formula  system  functional  remark  result
low-density non-crystalline InGaZnO4 (mass density 5.24 g/cm³)  In atom (neighbours O at 2.01, 2.07, 2.10 and 2.11 Å; nearest metal Zn at 3.02 Å; 4.81 Å from the defect) at an O vacancy holding one H (charge 0; as H on metal; the missing O was bonded to 2 In and 2 Zn; nearest metals Zn at 1.8 Å, Zn at 2.0 Å, Ga at 3.3 Å, In at 3.3 Å and In at 3.4 Å)  r²SCAN  a learned potential made the glass; it may ionize in a larger cell; this form is never the stable one in HSE06  net s spin on the atom (in its PAW sphere) 0.002 electrons; net p spin on the atom (in its PAW sphere) 0.000 electrons; net d spin on the atom (in its PAW sphere) 0.000 electrons
non-crystalline In-Ga oxide of metal composition In:Ga = 1:2  Ga atom (neighbours O at 1.79, 1.82 and 1.91 Å; nearest metal Ga at 2.91 Å; 1.79 Å from the defect) with the most spin in its sphere at an O vacancy (charge +1; the missing O was bonded to 3 Ga; nearest metals Ga at 1.6 Å, Ga at 1.8 Å, Ga at 2.1 Å, In at 3.1 Å and Ga at 3.6 Å)  r²SCAN  a learned potential made the glass; it may ionize in a larger cell; this form is never the stable one in HSE06  net s spin on the atom (in its PAW sphere) 0.041 electrons; net p spin on the atom (in its PAW sphere) 0.051 electrons; net d spin on the atom (in its PAW sphere) 0.018 electrons
non-crystalline Ga-Zn oxide of metal composition Ga:Zn = 5:1  O atom (neighbours Ga at 1.84 Å (which has 3 O), Ga at 1.86 Å (4 O), Zn at 2.04 Å (5 O); 3.13 Å from the defect) at an O vacancy holding one H (charge 0; as H on metal; the missing O was bonded to 3 Ga; nearest metals Ga at 1.5 Å, Ga at 2.9 Å, Ga at 3.1 Å, Ga at 3.2 Å and Ga at 3.3 Å)  HSE06 on r²SCAN geometries  a learned potential made the glass; this form is never the stable one in HSE06  net s spin on the atom (in its PAW sphere) 0.007 electrons; net p spin on the atom (in its PAW sphere) 0.065 electrons
amorphous Ga-Zn oxide (Ga:Zn = 1:2)  H atom (neighbours Zn at 1.65 Å (which has 3 O), Zn at 1.71 Å (3 O); nearest O at 2.91 and 2.96 Å) at an O vacancy holding one H (charge 0; as H on metal; the missing O was bonded to 1 Ga and 2 Zn; nearest metals Zn at 1.7 Å, Ga at 1.9 Å, Zn at 2.3 Å, Zn at 3.2 Å and Zn at 3.4 Å)  r²SCAN  a learned potential made the glass; it may ionize in a larger cell; this form is never the stable one in HSE06  net s spin on the atom (in its PAW sphere) 0.041 electrons
a-In–Ga–Zn–O with cation ratio In:Ga:Zn = 1:3:6  In atom (neighbours O at 2.08, 2.10 and 2.14 Å; nearest metal Zn at 2.96 Å; 3.41 Å from the defect) with the most spin in its sphere at an O vacancy holding one H (charge 0; as H on metal; the missing O was bonded to 4 Zn; nearest metals Zn at 1.8 Å, Zn at 2.2 Å, Zn at 2.8 Å, Zn at 2.9 Å and In at 3.4 Å)  r²SCAN  a learned potential made the glass; it may ionize in a larger cell; this form is never the stable one in HSE06  net s spin on the atom (in its PAW sphere) 0.200 electrons; net p spin on the atom (in its PAW sphere) 0.055 electrons; net d spin on the atom (in its PAW sphere) 0.001 electrons
amorphous In-Ga oxide (In:Ga = 3:1)  H atom (neighbours In at 1.87 Å (which has 5 O), In at 1.92 Å (5 O); nearest O at 2.31 and 2.58 Å) at an O vacancy with one H 3.2 Å away (charge 0; as H on metal; the missing O was bonded to 4 In; the metals nearest to the vacant site are In at 1.9 Å, In at 2.0 Å, In at 2.4 Å, In at 3.8 Å and In at 3.8 Å)  HSE06 on r²SCAN geometries  a learned potential made the glass; it may ionize in a larger cell; this form is never the stable one in HSE06  net s spin on the atom (in its PAW sphere) 0.005 electrons
amorphous Ga-Zn oxide (Ga:Zn = 2:1)  O atom (neighbours Ga at 1.86 Å (which has 5 O), Ga at 1.87 Å (4 O), Ga at 1.88 Å (3 O); 2.85 Å from the defect) at an O vacancy (charge +1; the missing O was bonded to 3 Ga; nearest metals Ga at 1.6 Å, Ga at 2.1 Å, Ga at 2.2 Å, Ga at 3.1 Å and Zn at 3.3 Å)  HSE06 on r²SCAN geometries  a learned potential made the glass; this form is never the stable one in HSE06  net s spin on the atom (in its PAW sphere) 0.006 electrons; net p spin on the atom (in its PAW sphere) 0.051 electrons
a-In–Ga–Zn–O with cation ratio In:Ga:Zn = 4:2:3  In atom (neighbours O at 2.00, 2.11, 2.23 and 2.38 Å; H at 2.08 Å; nearest metal Zn at 2.88 Å; 2.03 Å from the defect) at an O vacancy holding one H (charge 0; as H on metal; the missing O was bonded to 3 In; nearest metals In at 2.0 Å, In at 2.0 Å, In at 2.3 Å, Zn at 2.8 Å and Zn at 3.0 Å)  r²SCAN  a learned potential made the glass; it may ionize in a larger cell; this form is never the stable one in HSE06  net s spin on the atom (in its PAW sphere) 0.010 electrons; net p spin on the atom (in its PAW sphere) 0.022 electrons; net d spin on the atom (in its PAW sphere) 0.014 electrons
a-In–Ga–Zn–O with cation ratio In:Ga:Zn = 5:1:6  In atom (neighbours O at 2.04, 2.08, 2.14, 2.20 and 2.27 Å; nearest metal Zn at 3.19 Å; 5.29 Å from the defect) at an O vacancy (charge +1; the missing O was bonded to 2 In and 2 Zn; nearest metals Zn at 2.1 Å, In at 2.1 Å, Zn at 2.2 Å, In at 2.3 Å and Ga at 3.7 Å)  LAK on r²SCAN geometries  a learned potential made the glass; the structure isn't a minimum in HSE06; it may ionize in a larger cell; this form is never the stable one in HSE06  net s spin on the atom (in its PAW sphere) 0.003 electrons; net p spin on the atom (in its PAW sphere) 0.001 electrons; net d spin on the atom (in its PAW sphere) 0.000 electrons
amorphous form of Ga2O3  Ga atom (neighbours O at 1.87, 1.88 and 1.90 Å; nearest metal Ga at 2.99 Å; 3.79 Å from the defect) with the most spin in its sphere at an O vacancy holding one H (charge 0; as H on metal; the missing O was bonded to 3 Ga; nearest metals Ga at 2.0 Å, Ga at 2.1 Å, Ga at 2.1 Å, Ga at 3.0 Å and Ga at 3.2 Å)  HSE06 on r²SCAN geometries  a learned potential made the glass; this form is never the stable one in HSE06  net s spin on the atom (in its PAW sphere) 0.182 electrons; net p spin on the atom (in its PAW sphere) 0.128 electrons; net d spin on the atom (in its PAW sphere) 0.006 electrons
a-In–Ga–Zn–O with cation ratio In:Ga:Zn = 2:3:1  Ga atom (neighbours O at 1.78, 1.85, 1.89 and 1.89 Å; nearest metal In at 3.09 Å; 2.41 Å from the defect) at an O vacancy (charge +1; the missing O was bonded to 1 In and 2 Ga; nearest metals In at 1.4 Å, Ga at 2.0 Å, Ga at 2.4 Å, In at 3.3 Å and Zn at 3.5 Å)  r²SCAN  a learned potential made the glass; this form is never the stable one in HSE06  net s spin on the atom (in its PAW sphere) -0.001 electrons; net p spin on the atom (in its PAW sphere) -0.002 electrons; net d spin on the atom (in its PAW sphere) 0.000 electrons
a-In–Ga–Zn–O with cation ratio In:Ga:Zn = 3:2:1  O atom (neighbours Ga at 1.90 Å (which has 3 O), Ga at 1.90 Å (4 O), In at 2.18 Å (5 O), In at 2.53 Å (6 O); 3.23 Å from the defect) at an O vacancy with one H 3.4 Å away (charge 0; as H on metal; the missing O was bonded to 1 Ga and 3 Zn; the metals nearest to the vacant site are Zn at 1.7 Å, Ga at 1.8 Å, Zn at 2.0 Å, In at 3.2 Å and Ga at 3.5 Å)  LAK on r²SCAN geometries  a learned potential made the glass; this form is never the stable one in HSE06  net s spin on the atom (in its PAW sphere) 0.004 electrons; net p spin on the atom (in its PAW sphere) 0.063 electrons